Computed values

At the optB88-vdW level, MgCr5Te3Se5 in #8 (remark: doubtful: it includes the strain energy of another functional's geometry) shows a formation energy referenced to the F-43m phases of MgCr5Te8 and MgCr5Se8 of 3.939 meV/atom.